First-principles data

The band of the Si-N stretch of N bonded to three Al and Si (mixed with the skeletal bend at Al bonded to four N; one mode per cell) at the reacting site after the step SiMe3(NMe2) → SiMe3* + NMe2* on bare AlN(10-10) (computational cell 0.9 nm² in area) was studied in PBEsol (remark: not checked against measurements; the product may have lower forms), where its infrared intensity per cell for polarization perpendicular to the surface equals 42 km/mol.
An O atom (bonded to 1 Ga and 2 Zn; 2.65 Å from the defect) at an O vacancy holding one H (charge -1; as H on metal; the missing O was bonded to 1 In and 3 Ga; nearest metals Ga at 1.8 Å, Ga at 2.2 Å, In at 2.2 Å, Ga at 2.4 Å and Ga at 3.0 Å) in amorphous In-Ga-Zn-O (In:Ga:Zn = 1:3:2) was studied in LAK on r2SCAN geometries (remark: such values missed their lab check; a learned potential made the glass; metals trap two of the electrons, and in HSE06 such forms are almost never as stable as charge +1; includes a lasting rearrangement of the glass), where its ¹⁷O C_Q equals -2.87 MHz.
An N atom (bonded to 2 H and C, and to Hf of the surface) of intact adsorbed (3-aminopropyl)triethoxysilane on hydroxylated monoclinic HfO2(-111), with 2.3 terminal OH and 2.3 bridging OH per nm² (coverage 0.76 per nm²) was studied in PBEsol ΔSCF on r2SCAN+rVV10 geometries (remark: its lab check passed, but had no case like this; partly dissociated, with a bond stretched by over 18%; a bond of the surface opens), where its EB(N 1s) (adsorbate-free surface E_vac = 0, calibrated to one experimental line) equals 404.93 eV.
the gas-phase reaction SnH3Et → SnH2 + C2H6 was studied in transition-state theory on ωB97M-V//PBE0-D3(BJ) (remark: not checked against measurements), where its decadic logarithm of k∞ in s⁻¹ at a temperature of 200 °C equals -12.2, its decadic logarithm of k∞ in s⁻¹ at a temperature of 300 °C equals -7.6 and its decadic logarithm of k∞ in s⁻¹ at a temperature of 400 °C equals -4.4.
aqueous [Zn(C6H5O2)(H2O)4]⁺ (octahedral, singlet, ligand bound by 1 phenolic O and 1 phenolic OH, protonated at coordinated phenolic O; ligand, in any protonation state: catecholate) was studied in B3LYP-D4/C-PCM with 12 explicit outer waters, where its mean bond length from Zn to the ligand's phenolic O equals 2.062 Å, its mean bond length from Zn to the ligand's phenolic OH equals 2.168 Å, its average zinc–water bond length equals 2.145 Å, its number of solute–outer water hydrogen bonds with the solute as donor equals 8 and its number of H-bonds accepted from outer-shell waters equals 4.
A Cl atom (bonded to Ta; Cl-Ta 2.29 Å; one of 2 alike) of intact adsorbed TaCl5 on amorphous InGaZnO4 with 6.9 OH groups/nm² (surface coverage 0.86 nm⁻²) was studied in r2SCAN on r2SCAN+rVV10 geometries (remark: one small patch, and a learned potential made the glass; the surface is metastable, as it has a lower form; at best metastable, as a reacted form is lower; a bond of the surface opens), where its ground-state q_Bader(Cl) equals -0.52 e, its final-state Bader charge of Cl, including the core-hole charge equals 0.11 e, its adsorbate Bader electron gain in the core-hole state (overstates charge transfer) equals 0.19 and its difference between the highest and lowest initial-state Cl 2p3/2 shifts of like atoms equals 0.12 eV.
LaRe2Si2 [Imma, #74] (r2SCAN-optimized geometry with lattice parameters a < b < c) was studied in PBEsol, where its average Fermi velocity equals 3.89 ×10⁵ m/s.
Within HSE06 on r2SCAN+rVV10 geometries, a free-standing (011) film of 8 cation layers cut from polar orthorhombic (Pca21) Hf0.5Zr0.5O2 (polar axis c, Hf and Zr in alternate planes, with 1 × (O replaced by NH) on each face per 37 Å² cell, faces named by its polarization as cut) (remark: not checked against measurements; the film left that phase as it relaxed, and what it became depends on the search) is found to have an excess energy normalised to surface area, averaged over both sides, taking the crystal and free NH3 and H2O at 0 K as zero of 1.731 J/m2 and an E_form referenced to monoclinic P21/c bulk and free molecular NH3 and H2O at 0 K of 572.7 meV per cation.
1,3-diisopropylimidazol-2-ylidene adsorbed on amorphous Al2O3 with 7.2 OH/nm² (2.22 nm² of surface per supercell) was studied in transition-state theory on r2SCAN+rVV10 (remark: not checked against measurements; one patch of a glass that a learned potential made; the slab has a lower form), where its Arrhenius activation energy for molecular desorption (250 °C) equals 1.94 eV, its log10 of the prefactor of molecular desorption in s⁻¹ at 250 °C equals 19.0, its common logarithm of k_des in s⁻¹ for the molecularly adsorbed species leaving intact at 150 °C equals -4.1, its common logarithm of k_des in s⁻¹ for the molecularly adsorbed species leaving intact at 250 °C equals 0.3, its common logarithm of k_des in s⁻¹ for the molecularly adsorbed species leaving intact at 350 °C equals 3.3 and its common logarithm of k_des in s⁻¹ for the molecularly adsorbed species leaving intact at 450 °C equals 5.4.
Within r2SCAN + dilute-defect thermodynamics with r2SCAN vibrations, Mo vacancy in Mo5Si3 [I4/mcm] (site of multiplicity 4 and symmetry -42m) (remark: this method missed its lab check on diffusion in compounds) is found to have a log10 ceq (per lattice site) at 400 °C, stoichiometric composition of -8.6, a log10 of the equilibrium defect site fraction (per lattice site) at 400 °C, 0.2 at.% Mo excess of -11.0 and a log10 of the equilibrium defect site fraction (per lattice site) at 400 °C, 0.2 at.% Si excess of -5.9.
Within r2SCAN + a Boltzmann size-effect model, D022 Al3V ((110)-oriented D0_22 single crystal, current direction [1-11], completely diffuse boundary scattering at the surfaces) (remark: not checked against measurements; its bulk resistivity comes from a calculation that missed its lab check) is found to have a square-wire resistivity at 295 K and 5 nm linewidth of 196 μΩ·cm, a square-wire resistivity at 295 K and 10 nm linewidth of 121 μΩ·cm and a square-wire resistivity at 295 K and 20 nm linewidth of 79.7 μΩ·cm.
Within scalar-relativistic Hartree-Fock, an isolated neutral Ne–V atom pair (for the lowest-energy unrestricted determinant found) (remark: unlike r2SCAN's) is found to have a twice the total spin projection (2S_z) at 0.6 Å of 3, a twice the total spin projection (2S_z) at 0.7 Å of 3, a twice the total spin projection (2S_z) at 0.8 Å of 3, a twice the total spin projection (2S_z) at 0.9 Å of 5, a twice the total spin projection (2S_z) at 1 Å of 3 and a twice the total spin projection (2S_z) at 1.3 Å of 3.
An In atom (bonded to 6 O at 2.09 to 2.27 Å) in a-In-Ga-O (cation ratio In:Ga = 1:1) (pristine, quenched model 3) was studied in HSE06 on r2SCAN geometries (remark: such values missed their lab check, which had only other elements; a learned potential made the glass), where its ¹¹⁵In nuclear quadrupole coupling constant (C_Q) equals 198 MHz.
Within r2SCAN+rVV10, wurtzite AlN alloyed with La at 33.3% of the cation sites ((0001) film, -2% epitaxial strain, one Al32La16N48 SQS supercell, single-domain state) (remark: not checked against measurements) is found to have an elastic tensor component C11 of 219 GPa, an elastic tensor component C12 of 130 GPa, an elastic tensor component C13 of 104 GPa, an elastic tensor component C33 of 244 GPa and an elastic tensor component C44 of 40 GPa.
Within HSE06, an Al atom (bonded to 4 O at 1.70 to 1.79 Å; 5.5 Å into the amorphous Al2O3 from the interface) in a stack of Al2O3 on InGaZn4O7 (both amorphous) (remark: one small model of the interface) is found to have an IAO partial charge on Al in the ground state of 1.37 e.
Within r2SCAN+rVV10//rev-vdW-DF2, atomic hydrogen bound to Rh(111) in the presence of 1.3 preadsorbed Cp ligands per nm² (slab area 1.57 × 10⁻¹⁴ cm² per cell) (remark: the same calculation in rev-vdW-DF2 missed its lab check on clean surfaces; the slab's lower magnetic state isn't used; the clean surface's cell may differ in width) is found to have an E_ads − E_ads(clean surface), positive if weaker of 0.00 eV.
the aqueous [Cu(C3H3N2)2]⁻ ion (linear, singlet, ligand bound by 2 ring N; ligand, in any protonation state: imidazole) was studied in ωB97M-V/SMD//B3LYP-D4 with no outer waters, where its Cu–ligand Wiberg bond order (ring N donor) equals 0.30.
Within optB88-vdW//rev-vdW-DF2, Ru(CO)2* dissociation into Ru(CO)* and CO* on Ru(10-11) (remark: this method puts whole depositions too far uphill) is found to have an energy of reaction with all species adsorbed separately of -0.06 eV.
A Mn substitutional on Si (Mn_Si) in 4H-SiC (at the h site of Si, total magnetic moment 4 μ_B for q = -1 and 5 μ_B for q = -2) was studied in HSE06, where its mass-weighted atomic displacement between the relaxed -1 and -2 charge states equals 0.74 amu^½ Å and its maximum ionic displacement between the -1 and -2 charge states equals 0.08 Å.
Within binary-encounter-Bethe (BEB) theory on Hartree-Fock orbitals with an ωB97M-V threshold, gaseous ReOF4 (name: tetrafluorooxorhenium) (remark: not checked against measurements; Hartree-Fock's electronic state may differ from DFT's) is found to have a maximum total ionisation cross section by electron impact of 8.16 Å² and an electron energy at the ionization cross section maximum of 123 eV.
Within r2SCAN + dilute-defect thermodynamics, Al5W [P6322, #182] (0.2 at.% Al-rich) (remark: this method missed its lab check on diffusion in compounds; a lower path may exist) is found to have a total effective activation energy Qc for diffusion parallel to the c axis by the W antisite/vacancy defect pair at 300 °C, sum of formation and migration terms of 7.05 eV.
Within PBEsol + Boltzmann transport with a constant mean free path, La2PBr2 [P-3m1] (r2SCAN structure) (remark: the same calculation in r2SCAN missed its lab check; without dispersion, so weakly bound layers or chains may lie too far apart; so anisotropic that a polycrystal's value can lie far from the mean; numerically unsure, as it hardly conducts in one direction) is found to have a normal Hall coefficient at 295 K (low field along a, negative for n-type conduction) of -4.47 ×10⁻¹⁰ m³/C, a low-field ordinary Hall coefficient RH at 295 K for B ∥ c of -9.05 ×10⁻¹⁰ m³/C and an ordinary ⟨RH⟩ (295 K, B → 0, orientation average) of -6.00 ×10⁻¹⁰ m³/C.
Within r2SCAN+rVV10, one Hf atom on free-standing pristine monolayer 1T-ZrS2 (remark: this method missed its lab check; may not be converged) is found to have an adsorption energy at the most stable site, relative to the isolated atom (positive = bound) of 5.52 eV, a transition-state energy relative to the isolated atom, for passage through the sheet of -3.23 eV, a ΔE at the most stable site vs. bulk Hf of 1.17 eV and a saddle-point energy for Hf permeation through the sheet, relative to bulk Hf of 3.46 eV.
the gas-phase EI fragmentation GeCl3(NSi2H6) + e⁻ → [GeCl2(NSi2H6)]⁺ + Cl + 2e⁻ was studied in r2SCAN-D4//ωB97X-D3(BJ) (remark: not checked against measurements), where its thermodynamic threshold (T = 0 K) equals 11.43 eV.